Calculated properties

Task: estimate the r2SCAN result for Sn in the symmetric tilt Σ3(112)/[1-10] GB of fcc Rh (Γ = 1/0.71 atoms/nm²) (remark: only its sign was checked against measurements).
Answer: solute-induced change in the work of separation per solute atom in the Rice-Wang model, solute staying where cleavage leaves it (negative = embrittling) -0.62 eV and ΔW_sep (solute at its as-cleaved surface site) -0.14 J/m^2

Task: estimate the RPBE result for W at the Mo Σ3 (112) symmetric tilt GB with [1-10] tilt axis (bcc) (Γ = 1/0.73 atoms/nm²) (remark: only its sign in r2SCAN was checked against measurements).
Answer: ΔW_sep per solute atom (Rice-Wang), solute at the most stable site of either fracture surface, negative for embrittlement 0.00 eV

Q: What does r2SCAN give for interfacial N at coincident Mo(110)/Ti(0001) (Γ = 1/1.05 atoms/nm², 15:14 interface supercell, twisted by 0.4°, Ti lattice strained 1.4% and -0.6%) (remark: this method missed its lab check; an idealized interface, with no sites tried inside the Ti; the partner has distorted; the host has moments that may be an artifact)?
A: The change in ideal work of separation per segregant atom, Rice-Wang thermodynamic model, segregant on the Ti fracture surface (negative if embrittling) is 0.30 eV and the Δ(2γ_int), solute on the Ti fracture surface is 0.05 J/m^2.

Q: What does r2SCAN give for interfacial C at coincident Cu(111)/Ti(0001) (Γ = 1/0.66 atoms/nm², 4:3 interface supercell, twisted by 30°, Ti lattice strained -0.6% and -0.6%) (remark: this method missed its lab check; an idealized interface, with no sites tried inside the Ti; a lower, rearranged form isn't counted; the conductor would break within itself first)?
A: The change in ideal work of separation per segregant atom, Rice-Wang thermodynamic model, segregant on the Ti fracture surface (negative if embrittling) is -0.76 eV and the Δ(2γ_int), solute on the Ti fracture surface is -0.18 J/m^2.

Q: What does PBEsol give for Si at the coincidence-site-lattice interface Ru(0001)/β-Si₃N₄(0001) (area per solute 1.58 nm², supercell with 25:3 surface cells, rotation angle 30°, in-plane strains in Si₃N₄ of 2.6% and 2.6%) (remark: the same calculation in r2SCAN missed its lab check; an idealized interface, with no sites tried inside the Si3N4; includes a transfer of charge that parted faces wouldn't have)?
A: The Rice-Wang ΔW_sep per solute, solute retained on the cleaved Si₃N₄ surface (< 0 embrittling) is 1.67 eV.

Task: estimate the RPBE result for Ag at the Σ9 symmetric tilt grain boundary with [1-10] tilt axis and (114) habit plane in fcc Cu (Γ = 1/1.08 atoms/nm²) (remark: only its sign in r2SCAN was checked against measurements).
Answer: ΔW_sep per solute atom (Rice-Wang), solute at the most stable site of either fracture surface, negative for embrittlement -0.25 eV

Q: What does PBEsol give for substitution of Si by S at the coincidence interface formed by the Si-terminated (111) surface of CoSi₂ and the (0001) surface of Ti (Γ = 1/0.86 atoms/nm², 7:12 interface supercell, twisted by 10.9°, Ti lattice strained -2.2% and -2.2%) (remark: the same calculation in r2SCAN missed its lab check; an idealized interface, with no sites tried inside the Ti; the partner has distorted; the fracture surfaces are metastable; the interface was relaxed in a higher electronic state; the conductor would break within itself first)?
A: The Rice-Wang ΔW_sep per solute, solute retained on the cleaved CoSi₂ surface (< 0 embrittling) is -0.11 eV.

Task: estimate the RPBE result for interstitial N at the coincidence interface of B20 CoSi(001) with bcc Ta(110) (Γ = 1/1.15 atoms/nm², 6:15 interface supercell, twisted by 1°, Ta lattice strained 2.7% and -3.2%) (remark: the same calculation in r2SCAN missed its lab check; an idealized interface, with no sites tried inside the Ta; the interface was relaxed in a higher electronic state; the host has moments that may be an artifact; the conductor would break within itself first).
Answer: change in ideal work of separation per segregant atom, Rice-Wang thermodynamic model, segregant on the Ta fracture surface (negative if embrittling) -0.97 eV

Task: estimate the RPBE result for Si substituting for Al at the Σ5 (310)[001] symmetric tilt grain boundary in CsCl-type RuAl (one solute atom per 0.84 nm²) (remark: not checked against measurements).
Answer: ΔW_sep per solute atom (Rice-Wang), solute at the most stable site of either fracture surface, negative for embrittlement 0.13 eV

Task: estimate the RPBE result for Ti substituting for Co at the coincidence interface of Si-terminated CoSi2(111) with Ta-terminated WC-type TaN(0001) (area per solute 0.86 nm², supercell with 7:12 surface cells, rotation angle 10.9°, in-plane strains in TaN of -2.2% and -2.2%) (remark: the same calculation in r2SCAN missed its lab check; an idealized interface, with no sites tried inside the TaN; the conductor would break within itself first).
Answer: Rice-Wang ΔW_sep per solute, solute retained on the cleaved CoSi₂ surface (< 0 embrittling) 0.58 eV

Task: estimate the PBEsol result for interstitial C at the coincidence interface of tetragonal MoSi2(110) with Ti(0001) (Γ = 1/0.71 atoms/nm², 4:9 interface supercell, twisted by 0.1°, Ti lattice strained 2.8% and 2.5%) (remark: the same calculation in r2SCAN missed its lab check; an idealized interface, with no sites tried inside the Ti; the conductor would break within itself first).
Answer: Rice-Wang ΔW_sep per solute, solute retained on the cleaved MoSi₂ surface (< 0 embrittling) 1.34 eV

Q: What does RPBE give for P substituting for Si at the coincidence interface of tetragonal MoSi2(110) with Si-terminated 3C-SiC(111) (area per solute 0.71 nm², supercell with 4:9 surface cells, rotation angle 0.1°, in-plane strains in SiC of -2% and -2.3%) (remark: the same calculation in r2SCAN missed its lab check; an idealized interface, with no sites tried inside the SiC; includes a transfer of charge that parted faces wouldn't have)?
A: The Rice-Wang ΔW_sep per solute, solute retained on the cleaved SiC surface (< 0 embrittling) is -1.03 eV.

Q: What does r2SCAN give for Cl segregant at the N-terminated Cu(111)/WC-type TaN(0001) coincidence interface (area per solute 0.66 nm², supercell with 4:3 surface cells, rotation angle 30°, in-plane strains in TaN of -0.6% and -0.6%) (remark: this method missed its lab check; an idealized interface, with no sites tried inside the TaN; the fracture surfaces are metastable; the host has moments that may be an artifact)?
A: The Rice-Wang ΔW_sep per solute, solute retained on the cleaved TaN surface (< 0 embrittling) is -5.15 eV and the change in interfacial work of separation ΔW_sep per area, solute on the TaN side after fracture is -1.24 J/m^2.

Task: estimate the RPBE result for Si-doped Σ11 (113)[1-10] symmetric tilt grain boundary in fcc Al (Γ = 1/0.93 atoms/nm²) (remark: only its sign in r2SCAN was checked against measurements).
Answer: ΔW_sep per solute atom (Rice-Wang), solute at the most stable site of either fracture surface, negative for embrittlement -0.22 eV

Q: What does PBEsol give for Cl on the Al site at the coincidence interface between NiAl(110) and Ta-terminated TaN(0001) in the WC structure (one solute atom per 1.51 nm², matched at 13:20 surface cells, rotated by 16.1°, TaN strained by 1.5% and -0.6%) (remark: the same calculation in r2SCAN missed its lab check; an idealized interface, with no sites tried inside the TaN; the conductor would break within itself first)?
A: The Rice-Wang ΔW_sep per solute, solute retained on the cleaved TaN surface (< 0 embrittling) is -3.07 eV.

Task: estimate the PBEsol result for Ag-doped Σ11 (113)[1-10] symmetric tilt grain boundary in fcc Ir (Γ = 1/0.86 atoms/nm²) (remark: only its sign in r2SCAN was checked against measurements).
Answer: solute-induced change in the work of separation per solute atom in the Rice-Wang model, solute staying where cleavage leaves it (negative = embrittling) -1.37 eV

Q: What does RPBE give for P segregant at the Ta-terminated Rh(111)/WC-type TaN(0001) coincidence interface (area per solute 1.00 nm², supercell with 16:13 surface cells, rotation angle 13.9°, in-plane strains in TaN of 1.5% and 1.5%) (remark: the same calculation in r2SCAN missed its lab check; an idealized interface, with no sites tried inside the TaN; the conductor would break within itself first)?
A: The change in ideal work of separation per segregant atom, Rice-Wang thermodynamic model, segregant on the Rh fracture surface (negative if embrittling) is -1.12 eV.

Q: What does r2SCAN give for (21-31) twin in hcp Ru doped with H at the boundary (Γ = 1/0.93 atoms/nm²) (remark: only its sign was checked against measurements; the host has moments that may be an artifact)?
A: The solute-induced change in the work of separation per solute atom in the Rice-Wang model, solute staying where cleavage leaves it (negative = embrittling) is -0.52 eV and the ΔW_sep (solute at its as-cleaved surface site) is -0.09 J/m^2.

Task: estimate the r2SCAN result for carbon interstitial at the coincident-site interface joining Al₃Sc(111) to the Ta-terminated WC-type TaN(0001) face (area per solute 0.87 nm², supercell with 1:4 surface cells, rotation angle 0°, in-plane strains in TaN of -1.6% and -1.6%) (remark: this method missed its lab check; an idealized interface, with no sites tried inside the TaN; a lower, rearranged form isn't counted; the host has moments that may be an artifact; the conductor would break within itself first).
Answer: Rice-Wang ΔW_sep per solute, solute retained on the cleaved TaN surface (< 0 embrittling) -0.68 eV and change in interfacial work of separation ΔW_sep per area, solute on the TaN side after fracture -0.13 J/m^2

Q: What does r2SCAN give for interfacial Pt at coincident Cu(111)/Ru(0001) (Γ = 1/0.72 atoms/nm², 13:12 interface supercell, twisted by 16.1°, Ru lattice strained -2.7% and -2.7%) (remark: this method missed its lab check; an idealized interface, with no sites tried inside the Ru; the conductor would break within itself first)?
A: The change in ideal work of separation per segregant atom, Rice-Wang thermodynamic model, segregant on the Cu fracture surface (negative if embrittling) is -0.21 eV and the Δ(2γ_int), solute on the Cu fracture surface is -0.05 J/m^2.

Task: estimate the PBEsol result for H at the coincidence interface of Al(111) with Al2-terminated α-Al2O3(0001) (area per solute 0.83 nm², supercell with 3:1 surface cells, rotation angle 30°, in-plane strains in Al₂O₃ of 2.8% and 2.8%) (remark: the same calculation in r2SCAN missed its lab check; an idealized interface, with no sites tried inside the Al2O3; the interface's composition is only metastable; the fracture surfaces are metastable; the conductor would break within itself first).
Answer: Rice-Wang ΔW_sep per solute, solute retained on the cleaved Al₂O₃ surface (< 0 embrittling) -0.87 eV

Q: What does r²SCAN+rVV10 give for C at the Cu(111)/bilayer graphene coincidence interface (1 solute per 0.66 nm², 12:13 surface-cell coincidence, twist 16.1°, graphene strain -1.5% and -1.5%) (remark: the same calculation in r2SCAN missed its lab check; an idealized interface, with no sites tried inside the graphene; may not be fully relaxed)?
A: The change in work of separation per solute atom (Rice-Wang model, solute left on the graphene surface, negative for embrittlement) is 4.30 eV and the change in the work of separation per area (solute on the graphene fracture surface) is 1.05 J/m².

Task: estimate the r2SCAN result for NiAl (CsCl prototype), Σ5 (310)[001] symmetric tilt GB, W on Al site (Γ = 1/0.78 atoms/nm²) (remark: not checked against measurements; the host has moments that may be an artifact).
Answer: ΔW_sep per solute atom (Rice-Wang), solute at the most stable site of either fracture surface, negative for embrittlement -0.01 eV, change in ideal work of separation per area, solute in its most stable free-surface site on either side 0.00 J/m^2 and segregation energy at the free surface for the solute in its preferred site on either fracture surface, zero at a substitutional site in bulk NiAl (negative = segregates) -0.42 eV

Task: estimate the r2SCAN result for interstitial F at the coincidence interface of NiAl(110) with Si-terminated 3C-SiC(111) (one solute atom per 1.16 nm², matched at 10:14 surface cells, rotated by 10.9°, SiC strained by 1.4% and -0.6%) (remark: this method missed its lab check; an idealized interface, with no sites tried inside the SiC).
Answer: Rice-Wang ΔW_sep per solute, solute retained on the cleaved NiAl surface (< 0 embrittling) -0.96 eV and change in interfacial work of separation ΔW_sep per area, solute on the NiAl side after fracture -0.13 J/m^2

Task: estimate the PBEsol result for interstitial B segregated to the (112)[1-10] STGB of C11b-structured MoSi₂ (Γ = 1/0.82 atoms/nm²) (remark: not checked against measurements).
Answer: ΔW_sep per solute atom (Rice-Wang), solute at the most stable site of either fracture surface, negative for embrittlement -0.54 eV

Task: estimate the r2SCAN result for Co impurity at the bcc W Σ7 (321)[-111] symmetric tilt GB (Γ = 1/0.94 atoms/nm²) (remark: only its sign was checked against measurements).
Answer: ΔW_sep per solute atom (Rice-Wang), solute at the most stable site of either fracture surface, negative for embrittlement -0.18 eV and change in ideal work of separation per area, solute in its most stable free-surface site on either side -0.03 J/m^2

Task: estimate the r2SCAN result for Ti on Al sites at the (211) twin boundary in θ-CuAl₂ (Γ = 1/0.74 atoms/nm²) (remark: not checked against measurements).
Answer: ΔW_sep per solute atom (Rice-Wang), solute at the most stable site of either fracture surface, negative for embrittlement 0.55 eV, change in ideal work of separation per area, solute in its most stable free-surface site on either side 0.12 J/m^2 and segregation energy at the free surface for the solute in its preferred site on either fracture surface, zero at a substitutional site in bulk CuAl₂ (negative = segregates) -0.02 eV

Task: estimate the PBEsol result for interstitial F at the Σ3 (112)[1-10] symmetric tilt grain boundary in fluorite CoSi2 (Γ = 1/1.04 atoms/nm²) (remark: not checked against measurements; the fracture surfaces are metastable).
Answer: ΔW_sep per solute atom (Rice-Wang), solute at the most stable site of either fracture surface, negative for embrittlement -2.16 eV

Task: estimate the RPBE result for IrAl (CsCl prototype), Σ3 (111)[1-10] symmetric tilt grain boundary, Ru on Al site (Γ = 1/0.62 atoms/nm²) (remark: not checked against measurements; the fracture surfaces are metastable).
Answer: solute-induced change in the work of separation per solute atom in the Rice-Wang model, solute staying where cleavage leaves it (negative = embrittling) 0.74 eV

Q: What does RPBE give for Mg at the coincidence interface of Cu(111) with bcc Ta(110) (one solute atom per 0.78 nm², matched at 14:10 surface cells, rotated by 10.2°, Ta strained by 3.1% and -2.7%) (remark: the same calculation in r2SCAN missed its lab check; an idealized interface, with no sites tried inside the Ta; the conductor would break within itself first)?
A: The change in ideal work of separation per segregant atom, Rice-Wang thermodynamic model, segregant on the Cu fracture surface (negative if embrittling) is -0.13 eV.

Task: estimate the RPBE result for interstitial fluorine at the Σ = 11 (113)[1-10] symmetrical tilt grain boundary in fluorite-type NiSi₂ (Γ = 1/0.72 atoms/nm²) (remark: not checked against measurements).
Answer: ΔW_sep per solute atom (Rice-Wang), solute at the most stable site of either fracture surface, negative for embrittlement -1.21 eV

Q: What does PBEsol give for Ti substituting for Ru at the coincidence interface of RuAl(110) with Ti-terminated TiN(111) (area per solute 1.64 nm², supercell with 13:21 surface cells, rotation angle 11.3°, in-plane strains in TiN of 1.7% and -1.2%) (remark: the same calculation in r2SCAN missed its lab check; an idealized interface, with no sites tried inside the TiN; the conductor would break within itself first)?
A: The Rice-Wang ΔW_sep per solute, solute retained on the cleaved RuAl surface (< 0 embrittling) is -0.91 eV.